Calculated properties

When monoclinic RuSbS (P21/c) is calculated with an optimally tuned hybrid (PBE-based, with a spin-orbit correction), the calculated optimally tuned hybrid-functional separation between the lowest direct gap and the fundamental gap is 0.02 eV.